r2SCAN predicts that antiperovskite InLa3N (space group #221) has a net magnetic moment of 0.0 μB per atom.

r2SCAN gives ScLiO2 (space group #141) a net magnetic moment of 0.0 μB per atom.